Task: estimate the r2SCAN-D4//ωB97X-D3(BJ) result for the gas-phase reaction in which HI adds oxidatively to the acetylacetonato complex Rh(acac)(CO) to produce RhH(acac)I(CO) (acac: acetylacetonate) (remark: the same calculation in ωB97M-V missed its lab check on transition metals' reaction enthalpies).
Answer: reaction enthalpy at 298 K -181.8 kJ/mol

Task: estimate the r2SCAN+rVV10//rev-vdW-DF2 result for CH3CH(CH3)CH3* formation via Ti(CH3CH(CH2)CH3)Br3* + H* → TiBr3* + CH3CH(CH3)CH3* on the Al3Ti(110) surface terminated by aluminum (remark: the same calculation in rev-vdW-DF2 missed its lab check).
Answer: activation barrier from the separately adsorbed reactants 0.81 eV

Task: estimate the rev-vdW-DF2 with HSE06 band edges result for La on Al's site in wurtzite AlN (P63mc) (with the pure elements as reservoirs) (remark: not converged with the cell's size; not checked against measurements).
Answer: formation energy with Fermi level in mid gap 3.38 eV and most stable charge with Fermi level in mid gap 0.00 e

Q: What does r2SCAN meta-GGA give for Ti at an interstitial site in beta-silicon nitride (P63/m) (global-minimum configuration found for each charge state) (remark: the supercell may bias an open shell's anisotropy; not checked against measurements)?
A: The lowest principal value of the elastic dipole (positive if it expands the crystal) (charge +2, Fermi level at the valence band top) is 1.8 eV, the middle principal value of the elastic dipole (positive if it expands the crystal) (charge +2, Fermi level at the valence band top) is 5.8 eV and the highest principal value of the elastic dipole (positive if it expands the crystal) (charge +2, Fermi level at the valence band top) is 5.8 eV.

Task: estimate the PBEsol on rescaled r2SCAN geometries result for a freestanding [100]-oriented nanowire, 1.24 nm in diameter, of tetragonal tantalum arsenide (I41md) (24 atoms/cell, cell formula Ta12As12) (remark: partly reconstructed from the ideal cut; its moments gain little, and may vanish with more k-points).
Answer: largest atomic magnetic moment 0.13 μB, lowest atomic magnetic moment (negative if opposed to the largest) 0.00 μB and net sum of the atomic magnetic moments (per 24-atom cell) 0.37 μB

Task: estimate the one-shot HSE06 on r2SCAN+rVV10 orbitals and geometries result for a freestanding polar orthorhombic (Pmn2_1) HfO2 (011) slab with 5 cation layers (Miller indices based on a 3.4 × 5.1 × 3.8 Å unit cell, F⁻ adsorption on the positive face and F-for-O substitution on the negative face, 1 of each per 43 Å² surface cell) (remark: this method missed its lab check; it may have no barrier to the lower form; only metastable; the k-mesh can miss a band edge).
Answer: ionisation energy (from the bulk band edge, polarization's positive face) 9.31 eV and ionisation energy (from the bulk band edge, polarization's negative face) 8.89 eV

Q: What does transition-state theory on ωB97M-V//r2SCAN+rVV10 give for Si3H8 adsorbed on methylated amorphous SiO2 as a model for SiOCH, with 2.8 Si–CH3 nm⁻² and 1.4 OH nm⁻² (1.45 nm² surface unit cell) (remark: not checked against measurements; one patch of a glass that a learned potential made; the slab may have a lower form)?
A: The log10 of the rate constant of molecular desorption in s⁻¹ (150 °C) is 11.3, the log10 of the rate constant of molecular desorption in s⁻¹ (250 °C) is 12.3 and the log10 of the rate constant of molecular desorption in s⁻¹ (350 °C) is 13.0.

Task: estimate the r2SCAN-D4//ωB97X-D3(BJ) result for gaseous Ru(O)H2⁻ (doublet, anion of: dihydridooxoruthenium).
Answer: electronic energy of the quartet relative to the doublet 0.31 eV

Task: estimate the r2SCAN on HSE06 geometries result for a vacancy on the O sublattice in theta-alumina (charge -1, spin 1/2, on the O site with 3 Al at a mean 1.79 Å, about Cs symmetry, nucleus: O with 3 Al at 1.75 to 1.87 Å, 5.73 Å from the atom with the most spin).
Answer: quadrupole coupling eQVzz/h of ¹⁷O 3.25 MHz and net spin on the atom (in its Voronoi cell) 0.027 electrons

Task: estimate the r2SCAN meta-GGA result for a freestanding [001]-oriented nanowire, 0.44 nm in diameter, of orthorhombic platinum silicide (Pnma) (6 atoms/cell, cell formula Pt3Si3).
Answer: share of the bulk's bonds lost in the ideal cut (bonds of up to 2.9 Å) 58 % and share of undercoordinated atoms in the ideal cut 100 %

Task: estimate the HSE06 on r2SCAN geometries result for a Ga atom (bonded to 4 O; 3.94 Å from the defect) at an O vacancy (charge 0; the missing O was bonded to 2 In and 2 Zn; nearest metals Zn at 1.6 Å, Zn at 1.7 Å, In at 1.9 Å, In at 2.6 Å and Ga at 3.4 Å) in amorphous In-Ga-Zn-O (In:Ga:Zn = 2:1:2) (remark: such values missed their lab check; a learned potential made the glass).
Answer: quadrupole coupling C_Q of ⁷¹Ga -9.5 MHz

Task: estimate the r2SCAN meta-GGA result for MnP-structure NiSi(010) / 7-plane N-terminated rock-salt TiN(111) / MnP-structure NiSi(010) (written from the bottom layer up, lattice-matched with 4:15:4 surface cells, strains up to 3.7%, close-packed rows misoriented by 5° at the lower interface and 5° at the upper) (remark: an idealized interface).
Answer: net Bader charge per area of the lower NiSi 9.4 e/nm², net Bader charge per area of the TiN -18.8 e/nm² and net Bader charge per area of the upper NiSi 9.4 e/nm²

Q: What does transition-state theory on optB88-vdW//r2SCAN+rVV10 give for the reaction [C5H4N]* + Ru(EtCp)2 → EtCp* + [C5H4N]Ru(EtCp)* (Ru(EtCp)2 = bis(ethylcyclopentadienyl)ruthenium) at a full inhibitor layer of pyridine (bound by pyridine → C5H4N* + ½ H2; 4.5 per nm²), less one molecule per cell, on clean TiN(100) (cell footprint 1.78 nm², gas pressure set to 10 Pa) (remark: not checked against measurements; a structure isn't fully relaxed; from a constrained structure, not a true saddle; with estimated vibrations)?
A: The log10 of the reaction probability per collision (250 °C) is -53.9.

Q: What does DFT-LDA give for ilmenite YScO3 (vanishing stress tensor) (remark: not checked against measurements; the ilmenite-type cell's phonons weren't tested)?
A: The energy relative to the perovskite phase is 272.3 meV per formula unit.

Q: What does rev-vdW-DF2 give for dissociation of adsorbed Ru(CH2CHCH2) into Ru* and CH2CHCH2* on Ru(0001)?
A: The Ru-C distance in the transition state (breaking bond) is 2.93 Å, the magnitude of the transition state's imaginary frequency (rigid slab) is 57 cm-1, the net Bader charge on the adsorbate in the transition state is -0.49 e and the zero-point correction to the forward barrier is -0.11 eV.

Q: What does BEEF-vdW on rev-vdW-DF2 geometries give for an ordered monolayer of the thiol C11H24S (R-SH → RS* + ½ H2, R = undecyl) on bare Co(0001) (4.76 molecules per nm², 1 per cell) (remark: not checked against measurements; uncertain by about 0.2 μB)?
A: The change in the ferromagnetic slab's spin moment on coating is -0.5 μB per molecule.